First-principles data

r²SCAN gives La2GaSn (Amm2) (on the lattice of Sr2GaSn) a density of states within about 0.2 eV of the Fermi level of 0.981 states/eV per atom, a mean Fermi velocity of 2.429 10⁵ m/s, a Drude plasma energy (mean over directions) of 2.553 eV and a resistivity times mean free path, ρλ (mean over directions) of 22.38 10⁻¹⁶ Ω m².

r²SCAN+D3(BJ) gives ordered LiGaS1.5Se0.5 (No. 160) a density of states within about 0.2 eV of the Fermi level of 0.503 states/eV per atom.

HISS gives Ru3V (No. 221) a density of states within about 0.2 eV of the Fermi level of 0.798 states/eV per atom, a mean Fermi velocity of 6.151 10⁵ m/s, a shear modulus (Hill average) of 165.2 GPa, a Young's modulus (Hill average) of 426.6 GPa, an elastic constant C11 of 490.2 GPa and an elastic constant C12 of 265.8 GPa.

GGA-PBEsol predicts that In3LaLu2 (No. 123) has a density of states within about 0.2 eV of the Fermi level of 0.588 states/eV per atom, a shear modulus (Hill average) of 27.66 GPa, a Young's modulus (Hill average) of 72.34 GPa, an elastic constant C11 of 73.89 GPa, an elastic constant C12 of 56.82 GPa and an elastic constant C13 of 54.63 GPa.

LDA predicts that PSc2Sn (No. 166) has a density of states within about 0.2 eV of the Fermi level of 0.353 states/eV per atom and a mean Fermi velocity of 5.082 10⁵ m/s.

WC predicts that AgCu2Pd3 (No. 164) has a density of states within about 0.2 eV of the Fermi level of 0.486 states/eV per atom.

r²SCAN predicts that NbV2Zn3 (No. 12) (on the lattice of NbV2Al3) has a density of states within about 0.2 eV of the Fermi level of 0.718 states/eV per atom.

LDA gives GaScY (No. 129) (on the lattice of YScSn) a density of states within about 0.2 eV of the Fermi level of 1.596 states/eV per atom.

r²SCAN+rVV10 gives S2Te2WZr (No. 156) a density of states within about 0.2 eV of the Fermi level of 0.298 states/eV per atom.

r²SCAN gives AuTiZn2 (No. 216) (on the lattice of TiPdZn2) a density of states within about 0.2 eV of the Fermi level of 0.442 states/eV per atom, a mean Fermi velocity of 4.414 10⁵ m/s, a Drude plasma energy (mean over directions) of 4.517 eV and a resistivity times mean free path, ρλ (mean over directions) of 12.65 10⁻¹⁶ Ω m².

HSE gives AuGa3Mg2 (No. 25) (remark: doubtful: the k-mesh, or the interpolation on it, may be too coarse) a density of states within about 0.2 eV of the Fermi level of 0.222 states/eV per atom.

r²SCAN predicts that GaLa4Mg3 (No. 166) (-1.5% uniaxial strain along [1-100]) has a density of states within about 0.2 eV of the Fermi level of 1.037 states/eV per atom, an energy relative to the unstrained cell of 1.170 meV/atom and a uniaxial stress, positive in tension of -0.865 GPa.

HISS gives Au4Ba2Cd2CuZn (No. 21) (on the lattice of Ba2Cd2Au4ZnAg) (remark: doubtful) a density of states within about 0.2 eV of the Fermi level of 0.319 states/eV per atom.

optB88-vdW gives BaLaPd2Ga2 (P-3m1) a density of states within about 0.2 eV of the Fermi level of 0.768 states/eV per atom.

r²SCAN predicts that AgAu2In (No. 119) has a density of states within about 0.2 eV of the Fermi level of 0.278 states/eV per atom, a mean Fermi velocity of 11.54 10⁵ m/s, a Drude plasma energy (mean over directions) of 7.648 eV, a Drude plasma energy (in the basal plane) of 7.991 eV, a Drude plasma energy (along c) of 6.910 eV and a resistivity times mean free path, ρλ (mean over directions) of 10.84 10⁻¹⁶ Ω m².

r²SCAN+SOC predicts that Co2Sn3Pb (Fmm2) (at 6 GPa) has a density of states within about 0.2 eV of the Fermi level of 0.455 states/eV per atom.